{"formula": "zircon-type ScPO4", "sg": "I41/amd", "case": "temperature: 300", "xc": "r2SCAN", "c-axis κ_lat at 300 K from first-principles Boltzmann transport (r²SCAN) [W m-1 K-1]": 22.27}